Computed values

formula & case & theory & remark & piezoelectric constant e31 [C/m²] & piezoelectric constant e32 [C/m²] & piezoelectric constant e15 [C/m²] & piezoelectric constant e24 [C/m²] \\
\hline
polar orthorhombic (Pca21) HfO2 with Ba on 3.12% of the cation sites and Mo on 3.12% of the cation sites & stress-free, one quasi-random Hf30BaMoO64 cell, single domain, axis 1 the long one and 3 along the polarization as counted from fluorite & DFT-PBEsol & not checked against measurements & -2.44 & -1.57 & -0.29 & 0.78 \\
polar Pca2₁ phase of ZrO2 with 6.25 cat.% Y and 6.25 cat.% V & fully relaxed (zero stress), one Zr28Y2V2O64 SQS realization, single ferroelectric domain, Voigt axes 1 ∥ long lattice vector and 3 ∥ P counted from fluorite & DFT-HSE06 & not checked against measurements; the polar phase is strongly distorted & -0.57 & -3.71 & -0.41 & 1.17 \\